With r2SCAN meta-GGA, we obtain for Mg₅Ag₄Ga₄ (I4/m) a nearest neighbours (Ag–Ga) of 2.68 Å and a nearest neighbours (Mg–Ag) of 2.71 Å. Calculations on MgHfRh2 (P4/mmm) with r2SCAN meta-GGA yield a nearest neighbours (Hf–Rh) of 2.74 Å and a nearest neighbours (Mg–Rh) of 2.74 Å.